Computed values

At the B3LYP-D4/C-PCM level, the silicon wet-etch step in which aqueous HF breaks the Si-O bond of the model cluster SiH(SiH₃)₂-OH (extra explicit waters: 3, etchant: 1 M, mechanism: associative) (remark: this method missed its lab check) shows a Gibbs energy rise at 25 °C (between the two points that set ωB97M-V's barrier) of 66.3 kJ/mol.
According to B3LYP-D4/C-PCM, the aqueous oxidation of the Si-Ge bond of Si(GeH3)2(OH)-GeH3 (a cluster model of SiGe) by HO2⁻ (3 further explicit waters, etchant at 1 mol/L, multistep oxidation) (remark: this method missed its lab check; ωB97M-V's barriers for Ge and SiGe are far above those from measured etch rates) has a Gibbs energy rise at 25 °C (between the two points that set ωB97M-V's barrier) of 50.4 kJ/mol.
At the B3LYP-D4/C-PCM level, the aqueous cleavage of the Si-O bond of Si(CH2SiH3)(OH)2-OSiH3 (a cluster model of a low-k film or a silane's monolayer) by HF with H3O⁺ (with 3 extra water molecules treated explicitly, 1 mol L⁻¹ preassembled etchant, via an associative pathway) (remark: this method missed its lab check) shows a Gibbs energy rise at 25 °C (between the two points that set ωB97M-V's barrier) of 78.2 kJ/mol.
According to B3LYP-D4/C-PCM, the oxidation of the silicon model compound Si(SiH₃)(OH)₂–H at the Si–H bond with HO₂⁻ in water (stepwise oxidative pathway, 1 M etchant, 3 added explicit waters) (remark: this method missed its lab check) has a Gibbs energy rise at 25 °C (between the two points that set ωB97M-V's barrier) of 59.6 kJ/mol.
At the B3LYP-D4/C-PCM level, the wet-etch reaction in which OH⁻(aq) breaks the Si-Si bond of silicon native oxide modeled as a SiH(OSiH₃)₂-SiH₃ cluster (extra explicit waters: 3, etchant: 1 M, mechanism: associative) (remark: this method missed its lab check; rough, as its top isn't a saddle) shows a Gibbs energy rise at 25 °C (between the two points that set ωB97M-V's barrier) of 37.8 kJ/mol.
According to B3LYP-D4/C-PCM, the hydrolysis of the Ge-H bond of GeH(SiH₃)(OH)-H (SiGe cluster model) in water (3 additional explicit water molecules, pure water, direct pathway without an adduct) (remark: this method missed its lab check; ωB97M-V's barriers for Ge and SiGe are far above those from measured etch rates) has a Gibbs energy rise at 25 °C (between the two points that set ωB97M-V's barrier) of 160.3 kJ/mol.
At the B3LYP-D4/C-PCM level, the oxidation by aqueous H₂O₂ of the Si–Si bond in silicon modeled as a SiF₃–SiH₃ cluster (stepwise oxidative pathway, 1 M etchant, 3 added explicit waters) (remark: this method missed its lab check) shows a Gibbs energy rise at 25 °C (between the two points that set ωB97M-V's barrier) of 44.9 kJ/mol.
According to B3LYP-D4/C-PCM, the aqueous cleavage of the Si-N bond of Si(NH2)-NH at a corner of the cage Si4(NH)6, whose other corners bear H (a cluster model of silicon nitride) by acid hydrolysis with H3O⁺ (extra explicit waters: 3, etchant: 1 M, mechanism: associative) (remark: this method missed its lab check; ωB97M-V's Si-N barriers are far below those from measured etch rates) has a Gibbs energy rise at 25 °C (between the two points that set ωB97M-V's barrier) of 28.1 kJ/mol.
At the B3LYP-D4/C-PCM level, the cleavage of the Si–O bond by aqueous HF₂⁻ in the Si(OH)₃-OSi(OH)₃ cluster model of SiO₂ (extra explicit waters: 2, etchant: 1 M, mechanism: associative) (remark: this method missed its lab check) shows a Gibbs energy rise at 25 °C (between the two points that set ωB97M-V's barrier) of 55.9 kJ/mol.
At the B3LYP-D4/C-PCM level, the aqueous cleavage of the Si-C bond of Si(OH)3-CH2Cl (a cluster model of a low-k film, as made or after a plasma) by F⁻ (extra explicit waters: 3, etchant: 1 M, mechanism: associative) (remark: this method missed its lab check) shows a Gibbs energy rise at 25 °C (between the two points that set ωB97M-V's barrier) of 143.8 kJ/mol.
According to B3LYP-D4/C-PCM, the aqueous cleavage of the Si-Si bond of SiH2(OH)-SiH2SiH3 (a cluster model of silicon) by OH⁻ (3 further explicit waters, etchant at 1 mol/L, associative path) (remark: this method missed its lab check) has a Gibbs energy rise at 25 °C (between the two points that set ωB97M-V's barrier) of 58.9 kJ/mol.
At the B3LYP-D4/C-PCM level, the aqueous cleavage of the Si-C bond of Si(OH)3-CH=CH2 (a cluster model of a low-k film, as made or after a plasma) by OH⁻ (extra explicit waters: 3, etchant: 1 M, mechanism: associative) (remark: this method missed its lab check; B3LYP-D4 and ωB97M-V disagree, so the saddle may be misplaced) shows a Gibbs energy rise at 25 °C (between the two points that set ωB97M-V's barrier) of 141.3 kJ/mol.